DFT results

## CsPO2H2 (Pnma), (001) surface, 11.9 Å film
r2SCAN results
γ_surf: 0.11 J/m2